DFT results

HSE06 ΔSCF on r²SCAN+rVV10 geometries gives a C atom (in C4H10Al; bonded to 2 H, C and Al; one of 2 alike) of reacted AlEt3 (split into C4H10Al (on O) and C2H5 (on Si)) on surface of dried amorphous SiO2, with exposed Si atoms under strain and 1.4 free OH per square nanometre (areal coverage of 0.69 per square nanometer) (remark: its lab check passed, but had no case like this; one small patch, and a learned potential made the glass; the surface is metastable, as it has a lower form; other products may be lower) an E_B(C 1s) (adsorbate-free surface E_vac = 0, calibrated to one experimental line) of 289.21 eV.

RPBE ΔSCF on r²SCAN+rVV10 geometries predicts that a C atom (bonded to 3 H and N; C-N 1.45 Å; one of 4 alike) of intact adsorbed Sn(NMe2)4 on bare Ru(0001) surface (areal coverage of 0.99 per square nanometer) (remark: its lab check passed, but had no case like this; partly dissociated, with a bond stretched by over 18%; at best metastable, as a reacted form is lower) has a C 1s core-electron binding energy (CEBE) from E_F on a scale anchored to one measured line of 284.79 eV.

HSE06 ΔSCF on r²SCAN+rVV10 geometries predicts that a C atom (bonded to 3 H and O; one of 3 alike) of gaseous trimethoxy(phenyl)silane (SiPh(OMe)3) (molecule in isolation) has a C 1s CEBE (vs. vacuum, calibrated to one measured line) of 292.15 eV and a C 1s core-level shift with respect to C bound to 4 H atoms in gaseous CH4 of 1.31 eV.

PBEsol ΔSCF on r²SCAN+rVV10 geometries gives a C atom (in C4H10AlO; bonded to H, O and 2 C) of reacted AlMe2(OiPr) (split into C4H10AlO (on Si) and CH3 (on Si)) on p(2×2) asymmetric-dimer reconstruction of clean Si(100) (areal coverage of 0.85 per square nanometer) (remark: its lab check passed, but had no case like this; other products may be lower; less sure, as electrons probably drifted into a level that the hole pulls down) an E_B(C 1s) (adsorbate-free surface E_vac = 0, calibrated to one experimental line) of 292.13 eV.

HSE06 ΔSCF on r²SCAN+rVV10 geometries gives a C atom (bonded to O and Mo; one of 6 alike) of intact adsorbed Mo(CO)6 on bare a-InGaZnO4 surface (areal coverage of 0.86 per square nanometer) (remark: its lab check passed, but had no case like this; one small patch, and a learned potential made the glass) an E_B(C 1s) (adsorbate-free surface E_vac = 0, calibrated to one experimental line) of 293.66 eV.

r²SCAN ΔSCF on r²SCAN+rVV10 geometries predicts that a C atom (bonded to 3 H and Ga; C-Ga 1.98 Å) of intact adsorbed GaMe3 on pristine (0001) facet of α-phase Al2O3 (areal coverage of 0.73 per square nanometer) (remark: its lab check passed, but had no case like this; at best metastable, as a reacted form is lower) has an E_B(C 1s) (adsorbate-free surface E_vac = 0, calibrated to one experimental line) of 289.13 eV.

PBEsol ΔSCF on r²SCAN+rVV10 geometries predicts that a C atom (in C6H13S; bonded to 2 H and 2 C; C-C 1.52 Å; one of 3 alike) of reacted HexSH (split into C6H13S (on W) and H (on W)) on bare W(110) surface (areal coverage of 0.88 per square nanometer) (remark: its lab check passed, but had no case like this; other products may be lower) has a C 1s core-electron binding energy (CEBE) from E_F on a scale anchored to one measured line of 284.50 eV.

r²SCAN ΔSCF on r²SCAN+rVV10 geometries gives a C atom (bonded to H, O and 2 C) of intact adsorbed iPrOH on amorphous HfO2 with 6.7 OH per nm² (coverage 0.84 per nm²) (remark: its lab check passed, but had no case like this; one small patch, and a learned potential made the glass) an E_B(C 1s) (adsorbate-free surface E_vac = 0, calibrated to one experimental line) of 291.36 eV.